DFT results

compound & symmetry & system & functional & remark & (3+/2+) thermodynamic transition level above the valence band edge [eV] & (3+/2+) thermodynamic transition level below the conduction band edge [eV] \\
\hline
monoclinic HfO2 & P21/c & Ba on Hf's site next to N on O's site & HSE06 & the host may rearrange around Ba_Hf–N_O(+3) & 1.26 & 4.43 \\